Computed values

Compound, Space group, Method, Result
Sr3LaMgIn3, R3m, HSE, D(E) averaged from about 0.4 eV below to about 0.4 eV above EF 0.521 states/eV per atom
Ba2NiPd3P8, P-4m2, GGA-PBEsol, D(E) averaged from about 0.4 eV below to about 0.4 eV above EF 0.316 states/eV per atom; shear modulus (VRH average) 35.65 GPa; Young's modulus E in the Hill approximation 96.12 GPa; highest Γ-point phonon frequency of the simulation cell 484.7 cm⁻¹; energy relative to the composition-weighted average of BaPd2P4 and BaNi2P4 in their I4/mmm forms 7.252 meV atom⁻¹; polycrystalline Poisson's ratio ν (Hill average) 0.348